DFT results

Q: What does HSE06+D3(BJ) give for an O dangling bond (backed by two Al) with F in place of the O near the interface of amorphous Al2O3 on monolayer MoS2 (2.0 angstroms inside the Al2O3 (amorphous) from interface 2) (remark: one site in one model; shallow levels aren't counted)?
A: The stable charge state q for all Fermi levels in the gap of the MoS2 monolayer is 0.00 e.

Q: What does r²SCAN+rVV10 give for an O-Hf2 dangling bond near the amorphous-HfO2/monolayer-MoS2 heterointerface (1.2 angstroms inside the HfO2 (amorphous) from interface 1) (remark: one site in one model; shallow levels aren't counted)?
A: The stable charge state q for all Fermi levels in the gap of the MoS2 monolayer is -1 e.